DFT (LDA) gives perovskite-type LaRh3B a formation energy per atom of -0.67 eV atom⁻¹.
DFT-r2SCAN predicts that BAsO3 (Cc, No. 9) has a formation energy per atom of -1.86 eV atom⁻¹.
DFT-r2SCAN predicts that the cadmium zinc arsenide CdZnAs4 (Cc, No. 9) has a formation energy per atom of -0.17 eV atom⁻¹.
DFT-r2SCAN predicts that the indium selenide In4Se3 (Pmma, No. 51) has a formation energy per atom of -0.39 eV atom⁻¹.